Simulation summary

rMS-RPBEl predicts that VMoS<sub>4</sub> in P-6m2, no. 187 has a net spin moment of 0.16 μB per atom.
r2SCAN+SOC gives NiAs-type CrTe in P63/mmc a net spin moment of 2.00 μB per atom. In experiments on it, the saturation moment per atom is 1.2 μB (hexagonal pyrrhotite structure, 0 K).